{"compound": "Bi1 Cs2 Mg2 Sb1", "space_group": "P4mm", "method": "vdW-DF", "electron effective mass [m_e]": 0.10}